compound	space group	case	functional	remark	result	expt.
PbLa7GaAl7O24	P1	(1 0 -1)-oriented surface	r2SCAN	may be polar	surface formation energy 1.4 J/m2	-
Na7AsS2	Cmcm	-	HSE06+D3	-	computed band-gap energy 1.9 eV	-
Cu2Al2W3MoO16	P1	-	derived from a search for surface states (r2SCAN)	may differ on a face or cut of like energy; a learned potential puts a cut that couldn't be used 0.25 J/m² lower	surface-to-bulk band gap ratio (semilocal DFT) 97 %	-
Ta17Se3S4	C2/m	-	r2SCAN	-	mass per unit volume 13.11 g/cm³; formation energy ΔE_cp relative to the most competing phases 64 meV/atom; E_coh 6.95 eV per atom; density of states at the Fermi level 0.52 per eV per atom	-
CaTaN2	P63/mmc	-	r2SCAN	-	shear elastic modulus 139 GPa; Young's modulus 344 GPa	-
TbMgAlTe4	Pnma	-	the study of doping limits (r2SCAN+rVV10, against HSE06's band edges)	-	p-type doping limit relative to the valence band maximum 0.61 eV; n-type dopability limit below the conduction-band minimum (CBM) 0.58 eV; lower of the two doping limits, each measured into the gap from its band edge 0.58 eV	-
Li6O2Te	Fmmm	no spin	HSE06	-	formation enthalpy -1.5 eV per atom	-
Mg3V2O8 (magnesium orthovanadate)	Cmce	-	r2SCAN+rVV10	-	mass per unit volume 3.55 g/cm³; formation energy ΔE_cp relative to the most competing phases -31 meV/atom; E_coh 5.81 eV per atom	density 3.473 g/cm³ (orthorhombic, calculated from X-ray cell)
gamma-calcium orthogermanate	-	-	HSE06	-	computed smallest direct band-gap energy E_g,dir 5.56 eV	-
Sr16Au2Zr3Ti11O48	P1	-	r2SCANh	-	computed band-gap energy 1.9 eV	-
Sr4MgSiTe2Se	P4/nmm	neutral Se vacancy (V_{Se}), selenium-rich environment	r2SCAN+rVV10	-	defect formation energy 5.1 eV	-
KNaGe2O3	R32	-	r2SCAN	-	volume 17 Å³ per atom	-
Rb2Cu3O4	C2/m	(1 0 0)-oriented surface	r2SCAN+U	-	surface formation energy 0.2 J/m2	-
YPd5Hg2	I4/mmm	-	r2SCAN	-	mass per unit volume 12.15 g/cm³; formation energy ΔE_cp relative to the most competing phases 31 meV/atom; E_coh 3.72 eV per atom; density of states at the Fermi level 0.41 per eV per atom	-
ThGa4	P6/mmm	(0001) surface	r2SCAN	-	surface formation energy 0.7 J/m2	-
Cd(OH)F (cadmium hydroxyfluoride)	P212121	-	r2SCAN+rVV10	-	shear elastic modulus 26 GPa; Young's modulus 72 GPa	-
NaTi2SnB3	P-3m1	-	r2SCAN	-	formation enthalpy -0.7 eV per atom	-
Na3Fe3Te2O12 garnet	-	-	r2SCAN+rVV10	the magnetic order is undecided	magnetic moment per atom 0.0 μ_B/atom	-
Li2WO4 (lithium tungstate)	I-4	-	r2SCAN	-	energy gain on self-trapping of an excess electron 1.02 eV; self-trapped electron level depth 2.33 eV; E_CBM − E_level for an electron self-trapped on tungsten 2.33 eV	-
LiYAlPN4	I-4	-	r2SCAN	-	formation enthalpy -1.3 eV per atom	-
CdZn3In2Al2As4S4	Cmm2	-	r2SCAN	-	shear elastic modulus 31 GPa; Young's modulus 81 GPa	-
BaCuSi	P213	-	r2SCAN	-	volume 24 Å³ per atom	-
K4MgI6	R-3c	-	r2SCAN+rVV10	-	shear elastic modulus 8 GPa; Young's modulus 21 GPa	-
BaGeAs2	I-42d	-	r2SCAN	-	formation enthalpy -0.7 eV per atom	-
FeSi-type cobalt monosilicide	-	-	r2SCAN	-	average energy of a set of vacancies 1.28 eV	-
Aurivillius-phase strontium bismuth tantalate	Cmc21	(1 0 0)-oriented surface	the study of adsorption in HSE06+D4 (starting from r2SCAN's structures)	-	ΔE_ads(OH) at the HSE06-D4 level 2.01 eV	-
Nb11Mo6ReO48	P1	-	HSE06	-	computed band-gap energy 1.2 eV	-
CdPdSn2O6	Cmmm	-	r2SCAN+rVV10	-	magnetic moment per atom 0.0 μ_B/atom	-
AcO	F-43m	(100) surface	r2SCAN+rVV10	may be polar	surface formation energy 0.6 J/m2	-
Rb4LiCuAl2P4	Pmm2	-	r2SCAN+rVV10	-	volume 26 Å³ per atom	-
BaSb2O6	P-31m	(10-12) surface	r2SCAN	-	surface formation energy 0.9 J/m2	-
Ba2LuH3O2	Cccm	-	r2SCAN	-	volume 17 Å³ per atom	-